DFT results

r2SCAN+rVV10 gives a neutral In atom on Ga's site in clean GaN(0001)-2×2 with Ga adatoms, strained by −3.0% in its plane (0.99 nm² cell) a mean length of the In atom's bonds to the host (in an adatom's place) of 2.63 Å, a mean length of the In atom's bonds to the host (in the top atomic layer (a site that bears an adatom)) of 2.31 Å, a mean length of the In atom's bonds to the host (in the top atomic layer (a threefold site)) of 2.15 Å, a mean length of the In atom's bonds to the host (in the third atomic layer) of 2.10 Å and a mean length of the In atom's bonds to the host (in the fifth atomic layer) of 2.09 Å. r2SCAN+rVV10 predicts that a neutral In atom on Al's site in H-covered AlN(0001)-2×2 with N adatoms (1.00 nm² cell) has a mean length of the In atom's bonds to the host (in the top atomic layer (a covered site)) of 2.12 Å, a mean length of the In atom's bonds to the host (in the top atomic layer (a site that bears an adatom)) of 2.17 Å, a mean length of the In atom's bonds to the host (in the third atomic layer) of 2.18 Å and a mean length of the In atom's bonds to the host (in the fifth atomic layer) of 2.10 Å. r2SCAN+rVV10 gives a neutral In atom on Ge's site in clean Ge(001)-(2×1) (1.28 nm² cell) a mean length of the In atom's bonds to the host (in the ninth atomic layer) of 2.56 Å. r2SCAN+rVV10 predicts that the reaction In (adatom) + Sb (top layer) → In (top layer) + Sb (adatom) (incorporation of an adatom) on clean Si(001)-2×1, with its top layer of Sb (2.36 nm² cell) (remark: includes a rearrangement of the surface) has a mean length of the In atom's bonds to the host (as an adatom) of 3.19 Å. r2SCAN+rVV10 gives a neutral In atom on Si's site in clean adatom-covered Si(111)-(2×2) surface (1.54 nm² cell) (remark: the reference has a trapped carrier, so it depends on that one's depth) a mean length of the In atom's bonds to the host (in an adatom's place) of 2.77 Å, a mean length of the In atom's bonds to the host (in the top atomic layer (a site that bears an adatom)) of 2.64 Å, a mean length of the In atom's bonds to the host (in the top atomic layer (a threefold site)) of 2.48 Å, a mean length of the In atom's bonds to the host (in the second atomic layer) of 2.56 Å, a mean length of the In atom's bonds to the host (in the third atomic layer) of 2.56 Å and a mean length of the In atom's bonds to the host (in the sixth atomic layer) of 2.52 Å.